Relaxed structures from a DFT study of vanadium (V, which isn't a vacancy) on Si's site next to a vacancy of Si in SiC (P63mc)

They can include metastable forms and reference structures, such as a clean host or a free molecule. Learned potentials proposed many of the starting structures, and made any amorphous part.

A periodic cell (C80Si78V, charge -3), relaxed in HSE06:
159
Lattice="-6.1558 10.6622 0 7.6948 -2.6655 -10.0772 -12.3116 -5.3311 0" pbc="T T T"
Si -7.695 -2.663 -10.073
Si 6.146 0.004 -10.075
Si -3.059 5.331 -10.066
Si 3.08 5.319 -10.073
C -6.159 -5.329 -8.184
C -3.081 -5.332 -8.197
C -7.696 -2.662 -8.186
C -4.619 -2.664 -8.188
C -1.537 -2.662 -8.197
C 4.619 -2.664 -8.188
C 1.544 -2.641 -8.173
C -9.23 -0.005 -8.183
C -6.156 0.001 -8.189
C -3.075 0.002 -8.188
C 0 0.002 -8.191
C 3.078 0.007 -8.187
C -10.772 2.665 -8.192
C -7.698 2.663 -8.199
C -4.611 2.664 -8.195
C -1.536 2.665 -8.187
C 1.538 2.665 -8.189
C -6.152 5.331 -8.192
C -3.049 5.321 -8.165
C 0.008 5.329 -8.185
Si -4.611 -6.216 -7.561
Si -3.07 -3.557 -7.569
Si 0.007 -3.577 -7.588
Si -4.617 -0.884 -7.551
Si -1.538 -0.894 -7.56
Si 1.538 -0.886 -7.55
Si 4.614 -0.887 -7.555
Si -9.226 1.779 -7.559
Si -6.154 1.787 -7.561
Si -3.082 1.78 -7.557
Si -0.001 1.774 -7.558
Si 1.544 4.441 -7.551
Si -7.668 4.457 -7.587
Si -4.632 4.458 -7.583
Si -3.083 7.106 -7.563
Si 0.001 7.109 -7.559
Si -6.161 -3.549 -7.541
Si -7.687 -0.891 -7.53
Si 3.08 1.779 -7.544
Si -1.533 4.44 -7.544
C -7.696 -6.219 -5.662
C -9.234 -3.553 -5.666
C -6.163 -3.55 -5.651
C -3.074 -3.556 -5.68
C -10.77 -0.89 -5.661
C -4.616 -0.883 -5.667
C -1.54 -0.888 -5.663
C 1.534 -0.885 -5.659
C -12.311 1.776 -5.662
C -9.233 1.776 -5.668
C -6.155 1.785 -5.686
C -3.079 1.778 -5.661
C -0.006 1.775 -5.665
C -10.773 4.441 -5.669
C -7.7 4.44 -5.671
C -4.609 4.443 -5.666
C -1.53 4.439 -5.65
C -6.156 7.113 -5.669
C -3.076 7.109 -5.661
C -7.688 -0.895 -5.645
Si -6.157 5.33 -5.056
Si -6.153 -5.325 -5.036
Si -4.626 -2.655 -5.04
Si -1.539 -2.668 -5.042
Si -12.304 -0.003 -5.031
Si -9.219 -0.003 -5.031
Si -6.152 0.001 -4.973
Si -3.085 -0.002 -5.032
Si -0.004 -0.001 -5.036
Si 3.071 0.005 -5.032
Si -13.851 2.668 -5.037
Si -10.766 2.665 -5.039
Si -7.687 2.664 -5.038
Si -4.626 2.668 -5.035
Si -1.543 2.662 -5.032
Si 1.54 2.659 -5.033
Si -9.231 5.332 -5.042
Si -3.079 5.329 -5.041
Si -4.623 7.995 -5.044
Si -7.69 -2.661 -4.925
C -9.259 -5.379 -3.158
C -4.448 -2.755 -3.217
C -10.816 -2.667 -3.158
C -9.23 0.001 -3.161
C -6.132 0.111 -3.183
C -10.773 2.662 -3.152
C -12.313 5.318 -3.162
C -6.162 5.327 -3.156
C -4.621 7.98 -3.152
C -7.816 -2.755 -3.116
C -12.31 0.001 -3.144
C -3.075 0.009 -3.147
C -0.006 -0.002 -3.147
C -13.849 2.663 -3.148
C -7.708 2.668 -3.148
C -4.602 2.689 -3.146
C -1.552 2.669 -3.146
C -9.239 5.325 -3.149
C -3.072 5.341 -3.148
C -7.683 8 -3.149
Si -7.715 -4.452 -2.538
Si -10.769 -4.442 -2.528
Si -12.323 -1.782 -2.518
Si -9.232 -1.793 -2.539
Si -3.083 -1.761 -2.512
Si -7.642 0.844 -2.538
Si -13.847 0.891 -2.518
Si -10.755 0.882 -2.519
Si -4.656 0.873 -2.533
Si -1.547 0.89 -2.519
Si -15.4 3.539 -2.519
Si -6.161 3.542 -2.531
Si -12.309 3.556 -2.519
Si -9.23 3.55 -2.525
Si -3.086 3.562 -2.52
Si -10.796 6.225 -2.514
Si -7.702 6.22 -2.526
Si -4.625 6.21 -2.523
Si -6.151 8.882 -2.521
C -9.348 -1.705 -0.677
C -13.845 6.073 -0.678
C -10.77 -4.443 -0.63
C -12.337 -1.778 -0.622
C -13.852 0.888 -0.623
C -10.78 0.904 -0.624
C -7.695 0.891 -0.627
C -4.604 0.914 -0.624
C -1.538 0.891 -0.621
C -15.402 3.528 -0.624
C -12.3 3.535 -0.624
C -9.233 3.554 -0.625
C -6.16 3.554 -0.627
C -3.082 3.564 -0.621
C -10.77 6.213 -0.621
C -7.694 6.219 -0.625
C -4.623 6.21 -0.624
C -9.208 8.886 -0.619
C -6.146 8.883 -0.622
C -6.052 -1.727 -0.442
V -7.597 -2.618 -0.291
Si -12.305 -5.327 -0.006
Si -10.772 -2.651 -0.012
Si -12.31 0 -0.002
Si -9.238 0.001 -0.017
Si -6.144 0.012 -0.006
Si -3.086 0.003 -0.006
Si -13.849 2.666 0.001
Si -10.772 2.663 -0.002
Si -7.696 2.655 -0.01
Si -4.617 2.669 -0.003
Si -15.378 5.319 -0.01
Si -12.317 5.318 -0.008
Si -9.237 5.33 -0.004
Si -6.16 5.324 -0.002
Si -7.686 7.998 -0.001

A periodic cell (C80Si78V, charge -1, net moment 2 μB), relaxed in HSE06:
159
Lattice="-6.1558 10.6622 0 7.6948 -2.6655 -10.0772 -12.3116 -5.3311 0" pbc="T T T"
Si 1.525 -2.652 -10.068
Si -1.542 -2.635 -10.075
Si -4.593 2.649 -10.075
Si -3.073 5.313 -10.067
C -6.158 -5.33 -8.19
C -3.083 -5.331 -8.194
C -7.694 -2.664 -8.194
C -4.615 -2.664 -8.193
C -1.536 -2.658 -8.19
C 4.617 -2.664 -8.188
C 1.542 -2.646 -8.172
C -9.233 -0.001 -8.191
C -6.154 0.002 -8.194
C -3.075 0.003 -8.188
C 0.002 0.004 -8.187
C 3.078 0.002 -8.191
C -10.772 2.667 -8.19
C -7.698 2.663 -8.194
C -4.61 2.665 -8.19
C -1.535 2.667 -8.187
C 1.539 2.668 -8.192
C -6.163 5.328 -8.173
C -3.059 5.326 -8.172
C 0.003 5.331 -8.188
Si -4.618 -6.217 -7.558
Si -6.155 -3.551 -7.557
Si -3.074 -3.552 -7.561
Si 0.007 -3.551 -7.564
Si -7.692 -0.887 -7.557
Si -4.615 -0.886 -7.556
Si -1.537 -0.885 -7.553
Si 4.615 -0.887 -7.558
Si -9.233 1.776 -7.559
Si -6.153 1.781 -7.561
Si -3.075 1.778 -7.553
Si 0.002 1.779 -7.556
Si 3.078 1.778 -7.562
Si -7.698 4.441 -7.563
Si -4.611 4.449 -7.564
Si 1.541 4.443 -7.558
Si -3.078 7.109 -7.557
Si 0 7.109 -7.558
Si 1.54 -0.88 -7.548
Si -1.532 4.441 -7.548
C -7.694 -6.218 -5.663
C -9.235 -3.553 -5.676
C -6.155 -3.552 -5.67
C -3.074 -3.554 -5.679
C -10.77 -0.887 -5.664
C -7.693 -0.887 -5.67
C -4.615 -0.886 -5.671
C -1.538 -0.885 -5.66
C 1.54 -0.883 -5.656
C -12.311 1.778 -5.663
C -9.233 1.778 -5.666
C -6.155 1.782 -5.679
C -3.076 1.778 -5.66
C 0.001 1.779 -5.661
C -10.773 4.444 -5.666
C -7.7 4.441 -5.664
C -4.614 4.442 -5.663
C -1.533 4.442 -5.655
C -6.156 7.112 -5.663
C -3.077 7.11 -5.661
Si -9.232 -5.324 -5.037
Si -6.153 -5.324 -5.041
Si -10.768 -2.665 -5.04
Si -7.684 -2.658 -5.031
Si -4.624 -2.657 -5.026
Si -1.543 -2.665 -5.037
Si -12.307 0.001 -5.036
Si -9.227 0.001 -5.041
Si -6.153 -0.009 -5.026
Si -3.083 -0.002 -5.034
Si -0.001 0.003 -5.035
Si -13.85 2.668 -5.039
Si -10.77 2.668 -5.04
Si -7.69 2.663 -5.038
Si -4.621 2.663 -5.037
Si -1.539 2.665 -5.035
Si -9.234 5.337 -5.038
Si -6.158 5.331 -5.046
Si -3.077 5.331 -5.04
Si -4.618 7.998 -5.04
C -7.828 -2.741 -3.198
C -4.506 -2.727 -3.204
C -9.237 0.01 -3.156
C -6.154 0.126 -3.204
C -10.772 2.667 -3.152
C -12.305 5.325 -3.156
C -6.158 5.33 -3.153
C -4.615 7.994 -3.15
C -9.236 -5.343 -3.148
C -10.786 -2.66 -3.15
C -12.311 0.003 -3.147
C -3.074 0.003 -3.148
C 0.002 0.003 -3.147
C -13.848 2.666 -3.149
C -7.701 2.668 -3.149
C -4.611 2.671 -3.147
C -1.542 2.667 -3.147
C -9.235 5.326 -3.149
C -3.076 5.334 -3.15
C -7.686 8.003 -3.147
Si -10.768 -4.438 -2.523
Si -7.678 -4.447 -2.533
Si -12.318 -1.776 -2.519
Si -9.231 -1.759 -2.534
Si -3.102 -1.774 -2.522
Si -13.85 0.891 -2.521
Si -10.77 0.893 -2.52
Si -7.681 0.869 -2.523
Si -4.628 0.867 -2.522
Si -1.543 0.888 -2.519
Si -15.39 3.549 -2.521
Si -6.157 3.549 -2.525
Si -12.307 3.556 -2.521
Si -9.231 3.556 -2.522
Si -3.081 3.555 -2.521
Si -10.783 6.242 -2.523
Si -7.7 6.223 -2.525
Si -4.62 6.217 -2.523
Si -6.154 8.886 -2.521
C -10.771 -4.44 -0.627
C -12.323 -1.776 -0.624
C -9.295 -1.717 -0.644
C -13.853 0.888 -0.627
C -10.779 0.902 -0.625
C -7.699 0.9 -0.625
C -4.622 0.885 -0.624
C -1.543 0.887 -0.623
C -15.394 3.545 -0.625
C -12.304 3.543 -0.625
C -9.233 3.556 -0.624
C -6.156 3.556 -0.626
C -3.082 3.554 -0.625
C -13.829 6.139 -0.644
C -10.765 6.212 -0.624
C -7.693 6.221 -0.626
C -4.619 6.218 -0.627
C -9.239 8.883 -0.623
C -6.156 8.886 -0.624
C -6.172 -1.786 -0.384
V -7.679 -2.655 -0.107
Si -10.783 -2.663 0
Si -12.313 0.003 -0.002
Si -3.086 -0.004 -0.002
Si -0.002 0.001 -0.003
Si -13.849 2.665 -0.002
Si -10.769 2.668 0.001
Si -7.694 2.671 -0.003
Si -4.621 2.662 -0.004
Si -1.546 2.665 -0.001
Si -15.393 5.323 0
Si -9.229 5.331 -0.003
Si -6.157 5.331 -0.004
Si -3.079 5.331 -0.003
Si -7.699 7.998 -0.003
Si -4.62 7.993 -0.001

A periodic cell (C80Si78V, net moment 1 μB), relaxed in HSE06:
159
Lattice="-6.1558 10.6622 0 7.6948 -2.6655 -10.0772 -12.3116 -5.3311 0" pbc="T T T"
Si -6.153 -5.33 -10.076
Si -1.54 2.668 -10.075
C -7.856 2.756 -8.262
C -4.449 2.77 -8.259
C -6.154 -5.33 -8.187
C -3.078 -5.328 -8.188
C -7.705 -2.682 -8.188
C -4.609 -2.677 -8.188
C -1.537 -2.664 -8.188
C 1.537 -2.665 -8.192
C 4.615 -2.661 -8.19
C -6.163 -0.204 -8.249
C -9.246 -0.002 -8.193
C -3.071 0.002 -8.19
C 0.002 0 -8.189
C 3.076 -0.006 -8.19
C -10.784 2.664 -8.188
C -1.527 2.666 -8.186
C 1.54 2.664 -8.188
C -6.155 5.336 -8.188
C -3.073 5.346 -8.188
C -0.004 5.332 -8.19
Si -4.615 -6.221 -7.558
Si -6.156 -3.553 -7.559
Si -3.072 -3.557 -7.556
Si 0.001 -3.552 -7.558
Si -7.728 -0.9 -7.564
Si -4.591 -0.893 -7.562
Si -1.533 -0.889 -7.557
Si 1.539 -0.892 -7.56
Si 4.618 -0.887 -7.56
Si 0.005 1.776 -7.557
Si 3.072 1.767 -7.558
Si -1.543 4.444 -7.558
Si 1.53 4.441 -7.558
Si -3.078 7.116 -7.559
Si -0.008 7.108 -7.558
Si -9.243 1.763 -7.549
Si -3.069 1.769 -7.547
Si -7.682 4.45 -7.547
Si -4.621 4.46 -7.548
C -7.694 -6.219 -5.665
C -9.239 -3.562 -5.663
C -6.155 -3.551 -5.664
C -3.071 -3.563 -5.661
C -10.792 -0.889 -5.663
C -7.773 -0.911 -5.678
C -4.54 -0.911 -5.678
C -1.52 -0.891 -5.662
C 1.543 -0.893 -5.665
C -12.318 1.778 -5.663
C -9.248 1.776 -5.66
C -3.063 1.777 -5.659
C 0.004 1.776 -5.662
C -10.773 4.443 -5.663
C -7.691 4.433 -5.66
C -4.618 4.438 -5.659
C -1.544 4.444 -5.662
C -6.155 7.102 -5.663
C -3.08 7.108 -5.664
C -6.153 1.757 -5.475
V -6.156 0.014 -5.137
Si -6.155 -5.332 -5.041
Si -7.701 -2.679 -5.035
Si -4.609 -2.679 -5.035
Si -1.534 -2.669 -5.038
Si -9.267 0.009 -5.031
Si -3.045 0.009 -5.031
Si 0.01 -0.001 -5.04
Si 3.078 -0.006 -5.041
Si -10.782 2.669 -5.038
Si -7.71 2.655 -5.03
Si -4.599 2.658 -5.031
Si -1.531 2.669 -5.037
Si 1.538 2.666 -5.04
Si -9.23 5.323 -5.038
Si -6.155 5.324 -5.035
Si -3.081 5.33 -5.039
Si -0.011 5.333 -5.039
Si -4.618 7.993 -5.04
Si -1.542 7.997 -5.041
C -9.235 -5.333 -3.153
C -10.771 -2.663 -3.153
C -7.698 -2.668 -3.151
C -4.614 -2.666 -3.152
C -12.313 0.001 -3.151
C 0.001 0 -3.152
C -13.852 2.666 -3.153
C -12.311 5.333 -3.153
C -9.233 5.33 -3.151
C -3.079 5.332 -3.151
C -4.619 7.995 -3.151
C -9.24 0.003 -3.146
C -6.156 -0.003 -3.141
C -3.072 0.003 -3.147
C -10.776 2.668 -3.149
C -7.708 2.675 -3.139
C -4.604 2.677 -3.139
C -1.535 2.668 -3.148
C -6.156 5.331 -3.148
C -7.694 7.997 -3.15
Si -10.774 -4.44 -2.526
Si -7.696 -4.444 -2.524
Si -12.31 -1.775 -2.518
Si -9.235 -1.776 -2.518
Si -6.156 -1.782 -2.526
Si -3.076 -1.775 -2.519
Si -13.852 0.888 -2.525
Si -10.777 0.892 -2.515
Si -7.697 0.898 -2.525
Si -4.615 0.898 -2.527
Si -1.534 0.891 -2.516
Si -15.392 3.552 -2.524
Si -12.314 3.555 -2.522
Si -9.239 3.558 -2.511
Si -6.156 3.554 -2.519
Si -3.072 3.558 -2.512
Si -10.769 6.22 -2.525
Si -7.695 6.219 -2.518
Si -4.617 6.219 -2.519
Si -6.156 8.886 -2.52
C -10.779 -4.439 -0.637
C -12.309 -1.776 -0.624
C -9.233 -1.777 -0.624
C -6.157 -1.78 -0.627
C -13.851 0.882 -0.634
C -10.774 0.892 -0.622
C -7.697 0.89 -0.626
C -4.616 0.889 -0.627
C -1.538 0.89 -0.623
C -15.392 3.552 -0.631
C -12.314 3.555 -0.627
C -9.237 3.558 -0.619
C -6.156 3.554 -0.624
C -3.074 3.555 -0.62
C -13.851 6.221 -0.632
C -10.766 6.224 -0.636
C -7.694 6.22 -0.624
C -4.617 6.22 -0.624
C -9.234 8.887 -0.625
C -6.157 8.886 -0.626
Si -10.771 -2.667 0
Si -7.695 -2.667 -0.001
Si -12.312 0 -0.001
Si -9.234 0.001 -0.001
Si -6.157 0 -0.007
Si -3.078 0.002 -0.003
Si 0.001 0.001 -0.001
Si -13.854 2.671 -0.016
Si -10.774 2.67 0
Si -7.696 2.667 -0.002
Si -4.616 2.665 -0.003
Si -15.385 5.328 -0.023
Si -12.316 5.332 -0.019
Si -6.156 5.331 -0.001
Si -3.078 5.33 -0.001
Si -10.773 7.997 -0.001
Si -7.697 7.997 -0.002
Si -4.62 7.998 -0.004

A periodic cell (C80Si78V, charge +1), relaxed in HSE06:
159
Lattice="-6.1558 10.6622 0 7.6948 -2.6655 -10.0772 -12.3116 -5.3311 0" pbc="T T T"
Si -6.159 -5.301 -10.068
Si -3.077 -5.305 -10.07
Si -7.692 -2.663 -10.076
Si -9.211 -0.015 -10.066
Si -7.673 2.654 -10.07
Si -1.542 2.663 -10.075
Si 1.538 2.665 -10.076
C 4.454 -2.571 -8.266
C -10.584 2.783 -8.265
C -6.157 -5.318 -8.186
C -3.068 -5.315 -8.188
C -7.694 -2.664 -8.188
C -4.617 -2.663 -8.188
C -1.539 -2.661 -8.19
C 1.529 -2.667 -8.19
C -9.228 -0.006 -8.184
C -6.154 -0.001 -8.188
C -3.079 -0.003 -8.19
C 0.002 0.001 -8.189
C 3.076 0.005 -8.19
C -7.682 2.668 -8.188
C -4.616 2.664 -8.189
C -1.547 2.654 -8.187
C 1.543 2.661 -8.188
C -0.009 5.148 -8.243
C -6.158 5.33 -8.189
C -3.085 5.325 -8.189
Si -0.006 -3.555 -7.558
Si -6.156 -3.54 -7.552
Si -3.075 -3.537 -7.554
Si -7.686 -0.894 -7.552
Si -4.615 -0.888 -7.557
Si -1.537 -0.885 -7.561
Si 1.54 -0.89 -7.56
Si -6.144 1.772 -7.553
Si -3.081 1.77 -7.557
Si -0.001 1.777 -7.559
Si 3.08 1.778 -7.555
Si -7.692 4.446 -7.553
Si -4.622 4.439 -7.556
Si -4.622 -6.166 -7.541
Si 4.625 -0.872 -7.547
Si -9.198 1.748 -7.54
Si -1.564 4.434 -7.543
Si 1.552 4.44 -7.541
Si -3.09 7.089 -7.549
C -7.692 -6.217 -5.663
C -9.231 -3.556 -5.662
C -6.156 -3.553 -5.661
C -3.078 -3.551 -5.663
C -10.766 -0.895 -5.658
C -7.694 -0.89 -5.661
C -4.618 -0.89 -5.664
C -1.539 -0.888 -5.665
C 1.541 -0.89 -5.664
C -9.224 1.774 -5.661
C -6.152 1.776 -5.662
C -3.079 1.775 -5.664
C 0.001 1.777 -5.663
C -10.77 4.45 -5.662
C -7.694 4.443 -5.662
C -4.617 4.442 -5.663
C -1.545 4.437 -5.659
C -6.157 7.107 -5.664
C -3.081 7.104 -5.663
C -12.301 1.77 -5.467
Si 0 -0.001 -5.052
Si -6.157 -5.328 -5.033
Si -7.694 -2.666 -5.036
Si -4.618 -2.664 -5.039
Si -1.539 -2.665 -5.045
Si -9.231 -0.004 -5.032
Si -6.155 -0.001 -5.039
Si -3.08 -0.001 -5.047
Si 3.078 0 -5.044
Si -10.75 2.676 -5.041
Si -7.686 2.668 -5.036
Si -4.615 2.666 -5.04
Si -1.541 2.662 -5.044
Si 1.541 2.661 -5.042
Si -9.228 5.337 -5.038
Si -6.154 5.331 -5.04
Si -3.079 5.329 -5.035
Si 0.001 5.305 -5.041
Si -4.618 7.995 -5.045
Si -1.554 8.004 -5.046
C -9.231 -5.334 -3.151
C -10.772 -2.665 -3.15
C -4.619 -2.667 -3.152
C -6.159 -0.002 -3.154
C -3.082 -0.002 -3.155
C -7.692 2.666 -3.15
C -4.616 2.668 -3.153
C -1.539 2.668 -3.153
C -9.234 5.332 -3.152
C -6.154 5.331 -3.151
C -7.697 7.996 -3.154
C -4.614 7.995 -3.152
C -7.695 -2.666 -3.148
C -12.311 -0.009 -3.142
C -9.233 0 -3.148
C -0.001 -0.001 -3.15
C -13.854 2.667 -3.146
C -10.764 2.67 -3.144
C -12.311 5.331 -3.149
C -3.078 5.331 -3.148
Si -1.549 0.895 -2.552
Si -10.765 -4.439 -2.548
Si -7.692 -4.442 -2.519
Si -12.312 -1.779 -2.517
Si -9.232 -1.775 -2.519
Si -6.157 -1.777 -2.52
Si -3.083 -1.78 -2.529
Si -13.85 0.887 -2.521
Si -10.772 0.889 -2.521
Si -7.694 0.89 -2.519
Si -4.625 0.891 -2.531
Si -15.389 3.553 -2.519
Si -12.309 3.553 -2.521
Si -9.228 3.557 -2.515
Si -6.155 3.555 -2.52
Si -3.08 3.556 -2.521
Si -10.772 6.219 -2.519
Si -7.695 6.216 -2.526
Si -4.617 6.217 -2.52
Si -6.156 8.874 -2.548
C -10.741 -4.424 -0.643
C -12.312 -1.773 -0.622
C -9.233 -1.773 -0.625
C -6.159 -1.778 -0.625
C -13.85 0.889 -0.625
C -10.772 0.89 -0.626
C -7.696 0.891 -0.626
C -4.632 0.894 -0.642
C -1.581 0.921 -0.649
C -15.386 3.552 -0.623
C -12.31 3.554 -0.626
C -9.231 3.555 -0.623
C -6.155 3.556 -0.625
C -3.081 3.559 -0.624
C -13.848 6.219 -0.625
C -10.773 6.219 -0.625
C -7.697 6.212 -0.634
C -4.616 6.217 -0.623
C -6.152 8.839 -0.642
C -9.241 8.883 -0.634
V -0.016 -0.002 -0.06
Si -7.695 -2.665 0
Si -12.31 0.009 -0.001
Si -9.234 0.007 -0.001
Si -6.162 -0.001 -0.002
Si -3.102 -0.011 -0.023
Si -13.842 2.663 0
Si -10.77 2.666 -0.002
Si -7.693 2.667 0
Si -4.62 2.666 -0.002
Si -12.308 5.328 0
Si -10.781 7.992 -0.001
Si -7.721 7.991 -0.007

A periodic cell (C80Si78V, charge +1), relaxed in HSE06:
159
Lattice="-6.1558 10.6622 0 7.6948 -2.6655 -10.0772 -12.3116 -5.3311 0" pbc="T T T"
C -6.155 -0.303 -8.274
C -7.859 2.759 -8.264
C -4.455 2.758 -8.263
C -6.155 -5.331 -8.188
C -3.082 -5.324 -8.19
C -7.696 -2.683 -8.195
C -4.616 -2.681 -8.195
C -1.535 -2.663 -8.188
C 1.539 -2.663 -8.193
C 4.614 -2.661 -8.191
C -9.247 0.001 -8.193
C -3.065 0.002 -8.192
C 0.005 0.002 -8.191
C 3.079 0 -8.192
C -10.785 2.666 -8.189
C -1.528 2.667 -8.188
C 1.54 2.667 -8.188
C -6.155 5.337 -8.19
C -3.075 5.342 -8.19
C -0.006 5.334 -8.19
Si -4.616 -6.221 -7.557
Si -6.155 -3.561 -7.553
Si -3.06 -3.558 -7.55
Si 0.005 -3.551 -7.557
Si -1.522 -0.89 -7.555
Si 1.54 -0.89 -7.56
Si 4.616 -0.888 -7.559
Si 0.005 1.776 -7.556
Si 3.062 1.767 -7.552
Si -1.544 4.444 -7.558
Si 1.521 4.441 -7.556
Si -3.079 7.115 -7.559
Si -0.01 7.109 -7.558
Si -7.766 -0.91 -7.541
Si -4.546 -0.908 -7.54
Si -9.248 1.769 -7.547
Si -3.065 1.77 -7.546
Si -7.682 4.456 -7.548
Si -4.625 4.458 -7.549
C -7.694 -6.219 -5.664
C -9.24 -3.561 -5.662
C -6.155 -3.552 -5.662
C -3.069 -3.564 -5.661
C -10.792 -0.887 -5.661
C -7.772 -0.917 -5.674
C -4.539 -0.918 -5.674
C -1.52 -0.891 -5.662
C 1.543 -0.893 -5.665
C -12.318 1.779 -5.663
C -9.249 1.776 -5.661
C -3.063 1.775 -5.661
C 0.004 1.776 -5.663
C -10.772 4.444 -5.663
C -7.69 4.433 -5.662
C -4.619 4.436 -5.661
C -1.544 4.444 -5.662
C -6.154 7.102 -5.663
C -3.081 7.108 -5.664
C -6.155 1.745 -5.494
V -6.155 -0.006 -5.124
Si -6.156 -5.335 -5.041
Si -7.702 -2.689 -5.028
Si -4.607 -2.689 -5.028
Si -1.531 -2.668 -5.036
Si -9.273 0.012 -5.026
Si -3.038 0.011 -5.026
Si 0.012 0 -5.039
Si 3.076 -0.007 -5.04
Si -10.784 2.67 -5.039
Si -7.715 2.658 -5.036
Si -4.594 2.66 -5.036
Si -1.529 2.67 -5.038
Si 1.535 2.667 -5.038
Si -9.23 5.321 -5.037
Si -6.155 5.326 -5.035
Si -3.08 5.331 -5.04
Si -0.014 5.336 -5.039
Si -4.618 7.994 -5.041
Si -1.544 7.998 -5.043
C -9.236 -5.33 -3.153
C -10.772 -2.661 -3.152
C -7.698 -2.668 -3.15
C -4.613 -2.667 -3.151
C 0.001 0.001 -3.152
C -13.853 2.67 -3.151
C -12.31 5.334 -3.153
C -9.231 5.331 -3.152
C -4.619 7.997 -3.151
C -12.314 0.004 -3.146
C -9.239 0.003 -3.146
C -6.156 0 -3.145
C -3.072 0.003 -3.147
C -10.774 2.668 -3.149
C -7.703 2.674 -3.144
C -4.607 2.675 -3.145
C -1.536 2.669 -3.149
C -6.156 5.332 -3.149
C -3.079 5.335 -3.147
C -7.694 7.997 -3.149
Si -10.776 -4.438 -2.528
Si -7.696 -4.444 -2.524
Si -12.311 -1.775 -2.52
Si -9.236 -1.776 -2.518
Si -6.155 -1.786 -2.526
Si -3.074 -1.775 -2.518
Si -13.853 0.894 -2.532
Si -10.776 0.893 -2.517
Si -7.699 0.899 -2.525
Si -4.611 0.899 -2.526
Si -1.533 0.892 -2.516
Si -15.396 3.557 -2.53
Si -12.31 3.558 -2.53
Si -9.237 3.559 -2.515
Si -6.155 3.556 -2.521
Si -3.072 3.559 -2.516
Si -10.767 6.219 -2.525
Si -7.694 6.221 -2.518
Si -4.62 6.221 -2.521
Si -6.157 8.888 -2.52
C -10.781 -4.436 -0.638
C -12.31 -1.775 -0.625
C -9.233 -1.775 -0.624
C -6.156 -1.777 -0.629
C -13.851 0.88 -0.617
C -10.773 0.892 -0.622
C -7.696 0.891 -0.628
C -4.616 0.891 -0.629
C -1.538 0.892 -0.623
C -15.396 3.558 -0.63
C -12.308 3.559 -0.629
C -9.235 3.558 -0.622
C -6.156 3.556 -0.626
C -3.075 3.556 -0.623
C -13.851 6.223 -0.633
C -10.765 6.225 -0.637
C -7.694 6.221 -0.624
C -4.618 6.222 -0.624
C -9.234 8.888 -0.625
C -6.157 8.888 -0.625
Si -13.851 2.694 -0.056
Si -13.849 -2.664 0
Si -10.77 -2.664 -0.003
Si -7.694 -2.663 -0.003
Si -12.303 -0.003 -0.007
Si -9.23 0.001 -0.002
Si -6.155 0.002 -0.007
Si -3.078 0.003 -0.003
Si -0.001 0.003 -0.001
Si -10.767 2.668 -0.005
Si -7.694 2.668 -0.003
Si -4.618 2.666 -0.005
Si -15.387 5.338 -0.026
Si -12.315 5.339 -0.024
Si -9.233 5.335 0
Si -6.159 5.331 -0.002
Si -3.087 5.328 -0.006
Si -10.772 7.999 -0.002
Si -7.697 7.998 -0.002
Si -4.624 7.998 -0.007
